First-principles data

1. AlB2Ga2P5 [R3m, No. 160]: PET-OMat-S (machine-learned potential) ΔH_f -0.23 eV per atom
2. InB4NAs4 [R3m], -1.2% biaxial strain in the (10-10) plane: DFT-PBEsol (remark: without LO-TO splitting) highest phonon wavenumber at q = 0 (without LO–TO splitting) 976 cm⁻¹
3. BTe [R-3m, No. 166]: r2SCAN+D3(BJ) n_e − n_o -0.864
4. CHfNV [I41md, No. 109]: SevenNet-l3i5 (machine-learned potential) lowest Γ-point phonon frequency excluding acoustic modes (imaginary reported as negative) -122.6 cm⁻¹